Compound  System  Method  Remark  Stable charge across the gap of diamond [e]
C dangling bond (backed by three C) with added H near the interface of SiO2 on diamond(111)  0.9 Å into the diamond from interface 2  HISS  one site in one model; shallow levels aren't counted; a lower structure may be missing  0.00